Simulation summary

Crystal; Space group; Functional; Shortest nearest-neighbor distance [Å]
TeSe; No. 19; PBEsol; 2.553
InSbTe₄; No. 12; PBEsol; 2.986
Y₂Cu₂O₅; No. 12; r²SCAN; 1.872
Au₄Cu₅Zn; No. 12; r²SCAN; 2.609